Lu2Ag2Sn (P4/mbm); DFT-r2SCAN; formation energy: -0.40 eV per atom
orthorhombic La4IrTe3 (No. 65); r2SCAN+rVV10; magnetic moment: 0.00 μB per atom
monoclinic SrZrSiO5 (No. 15); r2SCAN+rVV10; density: 4.46 g/cm³; energy above competing phases: 19 meV/atom; cohesive energy: 6.85 eV/atom
CdI2 (I-42d); r2SCAN+rVV10; shear modulus: 6 GPa; Young's modulus: 15 GPa; vs experimental value: CdI2 (CdI2 type, P-3m1): shear modulus = 8.51 GPa (298 K, Hill average of single-crystal elastic constants, Brillouin scattering)
orthorhombic SrInAs (No. 62), hydrogen interstitial defect (H_i); DFT-r2SCAN; change of the cell's net moment with one H atom added: 0.00 μB
orthorhombic CaAlB3O7 (No. 67); r2SCANh; theoretical band gap: 6.89 eV
antiperovskite Sc3AlN; r2SCAN+rVV10; shear modulus: 95 GPa; Young's modulus: 225 GPa; vs experimental value: Young's modulus = 249 GPa (cubic)
PKU-5 (Al4B6O15); DD-RSH-CAM; theoretical excess of the least direct gap over the band gap by DD-RSH-CAM: 0.19 eV